hexagonal lanthana (P-3m1), Al<sub>La</sub>-Si<sub>La</sub> associate, charge -1, C1 symmetry, local vibrational mode: the 5th highest of 7, mainly a stretch of O-Al by r2SCAN meta-GGA (remark: its lab check passed, but had no case like this; the structure may be metastable in r2SCAN) -> harmonic wavenumber 657 cm-1
BN in the cubic F-43m structure with 6.25% of the N atoms replaced by C (5.3×10²¹ cm⁻³), neutral dopants arranged periodically, fixed undoped r2SCAN cell, without spin-orbit interaction by r2SCAN meta-GGA (remark: not checked against measurements) -> dopant scattering potential for holes (rms matrix element times cell volume, between states 1.23 Å⁻¹ apart and 0.47 eV from the band edge) 77 eV Å³
dissociation of adsorbed (CH3)2NNH2 into adsorbed CH3N(CH2)NH2 and H on Mo(110) with 2.3 preadsorbed Cp ligands per nm², surface cell area 1.75 nm² by rev-vdW-DF2 (remark: this method missed its lab check on clean surfaces' barriers) -> activation barrier from the adsorbed reactant 0.39 eV
zincblende SiGe (F-43m), point defect W<sub>i</sub>, an ordered alloy, charge +1, spin 1/2, about C3v symmetry, nucleus: Ge with 4 Si at 2.40 Å, 4.92 Å from the atom with the most spin by HSE06 hybrid DFT (remark: sensitive to the k-mesh) -> net spin on the atom (in its Voronoi cell) 0.063 electrons, net s spin on the atom (in its PAW sphere) 0.007 electrons, net p spin on the atom (in its PAW sphere) 0.040 electrons, net d spin on the atom (in its PAW sphere) 0.001 electrons
bond scission in CH<sub>3</sub>OH* to give CH<sub>3</sub>* and OH* on Rh(111) with a pre-existing PF<sub>3</sub> adlayer of density 3.0 nm⁻², slab cell with a surface area of 1.01 nm² by harmonic transition-state theory on optB88-vdW//rev-vdW-DF2 (remark: the same calculation in rev-vdW-DF2 missed its lab check on clean surfaces' barriers) -> log10 of the forward rate constant in s⁻¹ (200 °C) -5.2, log10 of the forward rate constant in s⁻¹ (300 °C) -2.0, log10 of the forward rate constant in s⁻¹ (400 °C) 0.3, log10 of the backward rate constant in s⁻¹ (300 °C, per site at unit coverages) -2.5, log10 of the reaction probability per collision from the gas (300 °C, if the layer doesn't block it) -11.3
C2/m β-Ga<sub>2</sub>O<sub>3</sub> as a free-standing (010) film of 9 cation layers, hkl relative to a 12.2 Å × 3.0 Å × 5.8 Å cell, unpassivated by one-shot HSE06 on r2SCAN+rVV10 orbitals and geometries (remark: not checked against measurements; the k-mesh can miss a band edge) -> electron affinity (mean of both faces) 5.04 eV
clean AlN(0001)-2×2 with Al adatoms, reaction PH3(g) → PH2* + H* (dissociative adsorption; PH2 goes to the Al rest atom and H to the Al adatom) at an adatom and the nearest rest atom (bare Al and bare Al), 1.00 nm² cell by r2SCAN+rVV10 (remark: this method missed its lab check on barriers; a lower path may exist; one fragment hasn't reached its own site) -> activation barrier (from the adsorbed state) 0.67 eV, transition-state energy (relative to the separated reactants) -0.73 eV
CaTiO<sub>3</sub>/CaZrO<sub>3</sub> superlattice (perovskite structure, (001) orientation), 1/1 stacking of cation planes, stress-free, space group P21, pseudocubic axes a ≤ b, single domain, 0 K, fixed strain by r2SCAN+rVV10 with PBEsol's Born charges and ε∞ (remark: this method missed its lab check; the cell is polar, so this may be a frozen ferroelectric's response; r2SCAN+rVV10 overestimates undoped CaTiO3's permittivity) -> mean static permittivity 47.8, static permittivity normal to the layers 46.9, static permittivity along a 57.5, static permittivity along b 39.1, static permittivity along c 46.9
In-Ga-Zn oxide (amorphous, 3:1:1 metal atomic ratio), O atom (bonded to 2 In, 1 Ga and 1 Zn; 3.30 Å from the defect) at interstitial H (charge -1; as H on metal; nearest metals In at 1.8 Å, In at 2.2 Å, In at 2.8 Å, Ga at 3.6 Å and In at 3.6 Å) by r2SCAN meta-GGA (remark: such values missed their lab check; a learned potential made the glass; the structure isn't a minimum in HSE06; usually not the lowest form at this charge; includes a lasting rearrangement of the glass) -> quadrupole coupling C_Q of ¹⁷O 2.09 MHz, field-gradient asymmetry η 0.50
near-interface oxygen vacancy in a-ZrO<sub>2</sub>/a-SiO<sub>2</sub>, site in the amorphous SiO<sub>2</sub> film, 5.6 Å off interface 2, CN = 2 (Si) by r2SCAN meta-GGA (remark: one site in one model; includes a wider rearrangement of the stack; not converged with the cell's size; the same calculation in HSE06 missed its lab check) -> effective correlation energy U (charge +1) -0.67 eV
carbon interstitial close to the amorphous Al<sub>2</sub>O<sub>3</sub>/amorphous InGaZn<sub>4</sub>O<sub>7</sub> interface, 1.8 Å past interface 1 into the amorphous InGaZn<sub>4</sub>O<sub>7</sub>, for q = +4 bound to 3 O, for q = 0 bound to 1 O + 2 Zn by HSE06 hybrid DFT (remark: one site in one model; the glass itself may hold the carrier; not converged with the cell's size; its depth differs with its charge; this method missed its lab check) -> transition level above valence band of amorphous InGaZn4O7 (+4/+2) 2.46 eV, transition level below conduction band of amorphous InGaZn4O7 (+4/+2) 0.02 eV, transition level above valence band of amorphous Al2O3 (+4/+2) 2.26 eV, transition level below conduction band of amorphous Al2O3 (+4/+2) 3.18 eV
(2×1) Si(100) with F on every dimer atom, one each, etch step F(g) → F (on its neighbour Si), with the surface's Si-Si parted (the first reaction of F• near the C-Si back bond of (*Si)2CF2; once the site has reacted with 1 F2; C in place of the reacting Si atom), 1.18 nm² slab cell by r2SCAN+rVV10 (remark: its electronic state is in doubt; the etchant has already bound at the start; the path was followed in a higher electronic state; the saddle may be that of another motion) -> zero-point correction to the activation barrier (from the start of the path) -0.04 eV
a-Ga-Zn-O (cation ratio Ga:Zn = 2:1), O atom (bonded to 2 Ga and 1 Zn; 3.71 Å from the defect) at interstitial H (charge +1; as a hydroxyl; nearest metals Ga at 2.3 Å, Zn at 2.5 Å, Zn at 2.5 Å, Ga at 2.9 Å and Ga at 3.1 Å) by r2SCAN meta-GGA (remark: such values missed their lab check; a learned potential made the glass) -> quadrupole coupling C_Q of ¹⁷O 5.10 MHz, field-gradient asymmetry η 0.20
rhombohedral LAO, point defect Ce<sub>Al</sub> by r2SCAN with HSE06 band edges (remark: such peaks were too low in GaN; not checked against measurements) -> emission peak if radiative (hole capture at charge 0) 3.47 eV
the gas-phase protolysis SiH(N(CH3)2)3 + CH3OH → Si(N(CH3)2)3(OCH3) + H2 by ωB97M-V//ωB97X-D3(BJ) -> reaction enthalpy at 298 K -114.6 kJ/mol, Gibbs energy of reaction at 100 °C and 1 bar -96.2 kJ/mol, Gibbs energy of reaction at 200 °C and 1 bar -91.5 kJ/mol, Gibbs energy of reaction at 300 °C and 1 bar -87.1 kJ/mol, Gibbs energy of reaction at 400 °C and 1 bar -82.9 kJ/mol
cleavage by aqueous H<sub>3</sub>PO<sub>4</sub> of the Ti–N bond in a TiF<sub>3</sub>-NHTi(OH)<sub>3</sub> cluster modeling the oxidized surface of titanium nitride, 3 additional explicit water molecules, 1 M etchant, pathway in which the metal first binds the incoming group by r2SCAN-D4/SMD//B3LYP-D4 (remark: this method missed its lab check; no saddle was found, so a constrained structure stands in for it; includes the metal's uptake of water; the metal may hold too few waters; forms with a further bridge, which can be much lower, were left out) -> Gibbs energy of the second transition state relative to the separated reactants (Ti-N breaks, 25 °C) -75.5 kJ/mol